Calculated properties

ferroelectric orthorhombic hafnium(IV) oxide, complex formed by Zr replacing Hf and H in an interstitial position by HSE => total magnetisation (charge state +1) 0 μB, total magnetisation (charge state -1) 0 μB